First-principles data

According to LDA on r2SCAN+rVV10 geometries, an isolated slab with 6 metal-atom layers built from bulk ferroelectric Pca21 Hf0.5Zr0.5O2 in the (111) orientation (polarization along c, alternating Hf and Zr planes, 1×2 surface cell, 2 × (OH⁻ on +P, H⁺ on −P), 2 La on Hf sites and 1 O vacancy per 91 Å² cell, dopants mid-film) (remark: not checked against measurements) has a solution energy (hexagonal La2O3 consumed, monoclinic HfO2 formed) of 0.634 eV per La. According to r2SCAN on r2SCAN+rVV10 geometries, a free-standing (101) film of 6 cation layers cut from tetragonal (P42/nmc) ZrO2 (indexed on a 3.6 × 3.6 × 5.2 Å cell, with 2 H2O taken up on each face, doped with 2 La for Zr and 1 O vacancy per 45 Å² cell, dopants in the middle layers) (remark: not checked against measurements) has a solution energy (hexagonal La2O3 consumed, monoclinic ZrO2 formed) of 0.110 eV per La.